Simulation summary

| Crystal | Symmetry | Method | Result |
|---|---|---|---|
| Sc2Al | P6_3/mmc | optB88-vdW | spin moment of Sc 0.00 μB |
| C14 ScFe2 | P63/mmc | r2SCAN0 | spin moment of Sc 0.89 μB; spin moment of Fe 3.15 μB |
| C15 ScCo2 | - | revPBE+D3 | spin moment of Sc 0.21 μB; spin moment of Co 1.01 μB |
| ScNi2 | Fd-3m | MS2 | spin moment of Sc 0.00 μB; spin moment of Ni 0.00 μB |